Computed values

AFQMC predicts that trigonal potassium hexahydridosilicate has a cohesive energy per atom of 2.503 eV per atom.